| formula | system | method | remark | result |
|---|---|---|---|---|
| amorphous Al61Zr32Nb7 oxide | - | r²SCAN+rVV10 | a learned potential made the glass | density 4.220 g/cm³; Young's modulus 139.059 GPa; mean coordination of the cations 5.348; mean bond length 1.954 Å; formation energy -3.331 eV/atom |
| a-Si0.53Al0.47OxNy (N/(N+O) = 0.5) | - | r²SCAN with HSE06's shift | a learned potential made the glass | computed Tauc gap 4.995 eV; refractive index at 633 nm 1.832 |
| a-Ge18Se24Te58 | - | r²SCAN with HSE06's shift | a learned potential made the glass; this method failed a lab check: Tauc gap, between like materials | computed Tauc gap 0.852 eV |
| a-O0.6La0.2Al0.2 | substitutional C on the O site (C_O), site-to-site average | HSE06 | this method failed its lab check; a learned potential made the glass | effective correlation energy U (charge +1) 0.80 eV; effective correlation energy U (charge 0) -0.18 eV; effective correlation energy U (charge -1) 0.25 eV |
| a-O7Si93 (2.329 g/cm3) | - | r²SCAN+rVV10 | a learned potential made the glass | Cahill-Pohl minimum thermal conductivity at 300 K 1.0 W/(m K); Cahill-Pohl minimum thermal conductivity at high temperature 1.3 W/(m K); longitudinal speed of sound 7.60 km/s; transverse speed of sound 4.43 km/s |
| a-Si0.56La0.35Sr0.09O1.735 | - | r²SCAN+rVV10 | a learned potential made the glass | electronic dielectric constant 3.08; static dielectric constant 11.9 |
| amorphous Sb29Ge10Se61 | - | r²SCAN+rVV10 | a learned potential made the glass | mean Born charge (Ge) 2.56 e; mean Born charge (Sb) 3.03 e; mean Born charge (Se) -1.89 e |
| amorphous Sn63Ga22Zn15 oxide | - | r²SCAN+rVV10 | a learned potential made the glass | harmonic heat capacity (100 K) 0.169 J/(g K); harmonic heat capacity (150 K) 0.253 J/(g K); harmonic heat capacity (200 K) 0.319 J/(g K); harmonic heat capacity (250 K) 0.368 J/(g K); harmonic heat capacity (300 K) 0.404 J/(g K); harmonic heat capacity (400 K) 0.451 J/(g K) |
| a-Si0.57N0.43 (2.510 g/cm3) | - | r²SCAN+rVV10 | a learned potential made the glass | harmonic heat capacity (500 K) 0.929 J/(g K); harmonic heat capacity (600 K) 0.982 J/(g K) |
| amorphous Si66Y34 oxynitride with 40% N | - | r2SCAN | a learned potential made the glass | formation energy -2.438 eV/atom |
| amorphous Ga89Al11 oxide | - | r²SCAN+rVV10 | a learned potential made the glass | density 5.018 g/cm³; Young's modulus 116.807 GPa; mean coordination of the cations 4.558; mean bond length 1.883 Å; formation energy -2.133 eV/atom |
| a-Si0.52Sr0.35Ca0.13O1.52 | - | r2SCAN | a learned potential made the glass | static dielectric constant 8.482 |
| a-In0.57Zn0.22Sn0.13Ga0.08O1.455 | - | r²SCAN+rVV10 | a learned potential made the glass | harmonic heat capacity (500 K) 0.449 J/(g K); harmonic heat capacity (600 K) 0.461 J/(g K) |
| amorphous B16Fe77Si7 alloy | - | r2SCAN | a learned potential made the glass; this method failed its lab check | vibrational thermal conductivity at 300 K 0.90 W/(m K) |
| a-Al0.7B0.25Zr0.05OxNy (N/(N+O) = 0.23) | - | r²SCAN+rVV10 | a learned potential made the glass | harmonic heat capacity (500 K) 0.997 J/(g K); harmonic heat capacity (600 K) 1.06 J/(g K) |
| a-Hf0.54Si0.25Al0.21OxNy (N/(N+O) = 0.3) | - | r²SCAN+rVV10 | a learned potential made the glass | electronic dielectric constant 4.34; static dielectric constant 16.3 |